When C12H24CaCl2N6O7 in C2 is calculated with r2SCAN+rVV10, the average phonon frequency of the Ca atoms is 216 cm^-1, the average phonon frequency of the C atoms is 894 cm^-1, the average phonon frequency of the O atoms is 422 cm^-1, the average phonon frequency of the N atoms is 736 cm^-1, the average phonon frequency of the H atoms is 1690 cm^-1 and the average phonon frequency of the Cl atoms is 122 cm^-1. We ran r2SCAN+rVV10 on AgCuIn2Te4 in I-4 and found that its average phonon frequency of the Ag atoms is 82 cm^-1, its average phonon frequency of the Cu atoms is 121 cm^-1, its average phonon frequency of the In atoms is 115 cm^-1 and its average phonon frequency of the Te atoms is 112 cm^-1. We ran DFT-r2SCAN on SrAl2Si2 in P-3m1 and found that its average phonon frequency of the Sr atoms is 113 cm^-1, its average phonon frequency of the Al atoms is 253 cm^-1 and its average phonon frequency of the Si atoms is 274 cm^-1. When Ag2ZnSnTe3S in Cm is calculated with r2SCAN+rVV10, the phonon band centre is 123 cm^-1, the Θ_D from the first moment of the phonon DOS is 235 K, the width of the widest forbidden frequency range between phonon bands is 45 cm^-1, the ZPE is 22.8 meV atom⁻¹ and the gravimetric heat capacity at constant volume (298 K) is 0.236 J/(g K). When Zr2Ga3 in Fdd2 is calculated with DFT-r2SCAN, the average phonon frequency of the Zr atoms is 163 cm^-1 and the average phonon frequency of the Ga atoms is 161 cm^-1. We ran DFT-r2SCAN on Ca5P8 in C2/m and found that its average phonon frequency of the Ca atoms is 174 cm^-1 and its average phonon frequency of the P atoms is 274 cm^-1. We ran DFT-r2SCAN on hexagonal delafossite copper scandium oxide and found that its average phonon frequency of the Cu atoms is 155 cm^-1, its average phonon frequency of the Sc atoms is 271 cm^-1 and its average phonon frequency of the O atoms is 457 cm^-1. We ran r2SCAN+U on Cs3Co2F9 in C2/c and found that its average phonon frequency of the Cs atoms is 62 cm^-1, its average phonon frequency of the Co atoms is 261 cm^-1 and its average phonon frequency of the F atoms is 261 cm^-1. When MnAsSe4 in C2/m is calculated with r2SCAN+rVV10, the average phonon frequency of the Mn atoms is 223 cm^-1, the average phonon frequency of the As atoms is 151 cm^-1 and the average phonon frequency of the Se atoms is 140 cm^-1. When Cs2MgH4 in Pnma is calculated with DFT-r2SCAN, the average phonon frequency of the Cs atoms is 49 cm^-1, the average phonon frequency of the Mg atoms is 211 cm^-1 and the average phonon frequency of the H atoms is 733 cm^-1. We ran r2SCAN+rVV10 on Sr5Al2As6 in Pbam and found that its average phonon frequency of the Sr atoms is 116 cm^-1, its average phonon frequency of the Al atoms is 257 cm^-1 and its average phonon frequency of the As atoms is 142 cm^-1. We ran r2SCAN+U on CsNi2F6 in Fd-3m and found that its phonon band centre is 247 cm^-1, its Θ_D from the first moment of the phonon DOS is 474 K, its width of the widest forbidden frequency range between phonon bands is 0 cm^-1, its ZPE is 46.0 meV atom⁻¹ and its gravimetric heat capacity at constant volume (298 K) is 0.534 J/(g K). When Fr2Ag2ZrSe4 in C222 is calculated with r2SCAN+rVV10, the average phonon frequency of the Fr atoms is 43 cm^-1, the average phonon frequency of the Ag atoms is 81 cm^-1, the average phonon frequency of the Zr atoms is 199 cm^-1 and the average phonon frequency of the Se atoms is 134 cm^-1. When caesium hexafluorohafnate (Cs2HfF6) in P-3m1 is calculated with DFT-r2SCAN, the average phonon frequency of the Cs atoms is 62 cm^-1, the average phonon frequency of the Hf atoms is 153 cm^-1 and the average phonon frequency of the F atoms is 259 cm^-1. We ran DFT-r2SCAN on B2SeS2 in I41md and found that its average phonon frequency of the B atoms is 596 cm^-1, its average phonon frequency of the Se atoms is 161 cm^-1 and its average phonon frequency of the S atoms is 333 cm^-1. When LaCu3Co4O12 in Im-3 is calculated with r2SCAN+U, the average phonon frequency of the La atoms is 169 cm^-1, the average phonon frequency of the Cu atoms is 284 cm^-1, the average phonon frequency of the Co atoms is 321 cm^-1 and the average phonon frequency of the O atoms is 498 cm^-1. When SbAs2P in Pm is calculated with r2SCAN+rVV10, the average phonon frequency of the Sb atoms is 109 cm^-1, the average phonon frequency of the As atoms is 147 cm^-1 and the average phonon frequency of the P atoms is 257 cm^-1. When olivine-type Ca2SiSe4 is calculated with r2SCAN+rVV10, the average phonon frequency of the Ca atoms is 173 cm^-1, the average phonon frequency of the Si atoms is 367 cm^-1 and the average phonon frequency of the Se atoms is 136 cm^-1. We ran DFT-r2SCAN on FeIr3 in Pm-3m and found that its average phonon frequency of the Fe atoms is 197 cm^-1 and its average phonon frequency of the Ir atoms is 131 cm^-1. When KBaPS4 in Pnma is calculated with r2SCAN+rVV10, the average phonon frequency of the K atoms is 85 cm^-1, the average phonon frequency of the Ba atoms is 88 cm^-1, the average phonon frequency of the P atoms is 413 cm^-1 and the average phonon frequency of the S atoms is 226 cm^-1. We ran DFT-r2SCAN on Ca2MgSe3 in Immm and found that its average phonon frequency of the Ca atoms is 182 cm^-1, its average phonon frequency of the Mg atoms is 164 cm^-1 and its average phonon frequency of the Se atoms is 128 cm^-1. We ran r2SCAN+rVV10 on Na2ZnGe2Se6 in I4/mcm and found that its average phonon frequency of the Na atoms is 116 cm^-1, its average phonon frequency of the Zn atoms is 139 cm^-1, its average phonon frequency of the Ge atoms is 204 cm^-1 and its average phonon frequency of the Se atoms is 137 cm^-1. When NiCu3 in Cmmm is calculated with DFT-r2SCAN, the average phonon frequency of the Ni atoms is 194 cm^-1 and the average phonon frequency of the Cu atoms is 183 cm^-1. When L12 TaRh3 is calculated with DFT-r2SCAN, the average phonon frequency of the Ta atoms is 124 cm^-1 and the average phonon frequency of the Rh atoms is 180 cm^-1. When HfCr2 in Fd-3m is calculated with DFT-r2SCAN, the average phonon frequency of the Hf atoms is 115 cm^-1 and the average phonon frequency of the Cr atoms is 214 cm^-1. We ran r2SCAN+U on LaNiO2(O2) in P-1 and found that its average phonon frequency of the La atoms is 124 cm^-1, its average phonon frequency of the Ni atoms is 294 cm^-1 and its average phonon frequency of the O atoms is 422 cm^-1. We ran DFT-r2SCAN on NASICON-type CaHf4(PO4)6 and found that its average phonon frequency of the Ca atoms is 165 cm^-1, its average phonon frequency of the Hf atoms is 165 cm^-1, its average phonon frequency of the P atoms is 662 cm^-1 and its average phonon frequency of the O atoms is 509 cm^-1. When V3O7 in C2/c is calculated with r2SCAN+U, the average phonon frequency of the V atoms is 360 cm^-1 and the average phonon frequency of the O atoms is 447 cm^-1. When LaAg2Si2 in I4/mmm is calculated with DFT-r2SCAN, the average phonon frequency of the La atoms is 108 cm^-1, the average phonon frequency of the Ag atoms is 101 cm^-1 and the average phonon frequency of the Si atoms is 266 cm^-1. When Cs2SiSe4 in C2/m is calculated with r2SCAN+rVV10, the average phonon frequency of the Cs atoms is 55 cm^-1, the average phonon frequency of the Si atoms is 372 cm^-1 and the average phonon frequency of the Se atoms is 128 cm^-1. We ran DFT-r2SCAN on potassium metaborate (KBO2) in R-3c and found that its average phonon frequency of the K atoms is 136 cm^-1, its average phonon frequency of the B atoms is 902 cm^-1 and its average phonon frequency of the O atoms is 496 cm^-1. We ran DFT-r2SCAN on Mg2ZnAs2 in P3m1 and found that its average phonon frequency of the Mg atoms is 210 cm^-1, its average phonon frequency of the Zn atoms is 125 cm^-1 and its average phonon frequency of the As atoms is 149 cm^-1.